First-principles data

silicon [Fd-3m], Si-site Au impurity at the 30-degree Shockley partial dislocation, Burgers vector 1/6⟨112⟩, line along ⟨110⟩, glide plane (111), core structure: glide set, with its core atoms paired along the line, one defect per 15.4 Å of line by HSE06 on r2SCAN geometries (remark: the same calculation in r2SCAN missed its lab check; may be wrong, to judge by measurements) → binding energy to the dislocation (positive = attractive) for a mid-gap Fermi level, charge state -1 at the core and 0 in the bulk 1.52 eV